We ran r²SCAN+D3(BJ)-ATM on C$_2$N$_2$S [Pbca, orthorhombic] (+1% equibiaxial strain in (100)) and found that its ΔE vs. the undeformed cell is 0.221 meV atom⁻¹ and its average in-plane normal stress (+ tensile, − compressive) is 0.197 GPa.

We ran DFT-LDA on Fe$_2$In$_3$ [P$\bar{3}$m1, trigonal] and found that its average volume per atom is 17.5 Å^3/atom.

We ran PET-OMAD-S (machine-learned potential) on Pb$_3$SnMgTe$_5$ [R3m, rhombohedral] (uniaxial strain ε = -1% along [11$\bar{2}$0]) and found that its average volume per atom is 31.3 Å^3/atom.

When Sn2Si4C3Ge3 [Pmm2] (+1% biaxial strain in the (010) plane) is calculated with BEEF-vdW, the density of states N(E) averaged over approximately E$_F$ ± 0.4 eV is 0.036 states/eV per atom.